Simulation summary

We ran rev-vdW-DF2//r2SCAN+rVV10 on an inhibitor layer of butanal (bound by butanal → C4H7O* + ½ H2) on clean Mo(110) (1.54 nm² cell) (remark: r2SCAN+rVV10 missed its lab check on layers' densities and losses) and found that its ΔE per molecule added, θ = 0 → 0.7 nm⁻² is -2.19 eV, its ΔE per molecule added, θ = 0.7 → 1.3 nm⁻² is -2.17 eV, its ΔE per molecule added, θ = 1.3 → 2 nm⁻² is -2.17 eV, its ΔE per molecule added, θ = 2 → 2.6 nm⁻² is -2.21 eV, its ΔE per molecule added, θ = 2.6 → 3.9 nm⁻² is -1.33 eV and its ΔE per molecule added, θ = 3.9 → 4.6 nm⁻² is -0.59 eV.
When a single Ru atom adsorbed on Ru(0001) is calculated with transition-state theory on RPBE with r2SCAN+rVV10's prefactor (remark: the same calculation in r2SCAN+rVV10 missed its lab check on barriers; functionals disagree on its spin), the hop frequency per pathway in the easiest direction at 25 °C is 4400 s⁻¹, the hop frequency per pathway in the easiest direction at 100 °C is 260000 s⁻¹, the hop frequency per pathway in the easiest direction at 250 °C is 2.8e+07 s⁻¹ and the hop frequency per pathway in the easiest direction at 400 °C is 3.7e+08 s⁻¹.